Computed values

Compound & Symmetry & Case & Functional & Remark & Volume [Å³/atom] \\
\hline
monoclinic ordered Ba0.5Sr0.5Pb2 & P21/m, #11 & 2 + 2 superlattice & DFT-PBEsol & - & 35.1 \\
TaNb2WGa2 & P4mm & 1 + 1 superlattice & PET-OMat-S (machine-learned potential) & - & 17.0 \\
tetragonal ZnRu4V2Si & P4/mmm, #123 & 1 + 1 superlattice & PET-OMat-S (machine-learned potential) & - & 13.3 \\
monoclinic SnNiSr & C2/m, #12 & - & DFT-r2SCAN & - & 25.2 \\
orthorhombic YSeS & Pmmm, #47 & 1 + 1 superlattice & revTPSS & - & 23.9 \\
orthorhombic YMg2SiGe & Cmmm, #65 & 1 + 1 superlattice & PET-OMat-S (machine-learned potential) & - & 20.8 \\
orthorhombic Pd3Cu3Co2 & Pmmm, #47 & 1 + 1 superlattice & EAM (force field) & doubtful: it relaxed to a cell whose proportions differ from the given one's by over 8% & 12.9 \\
trigonal Ni2Pd & P-3m1, #164 & - & DFT-PBEsol & - & 12.0 \\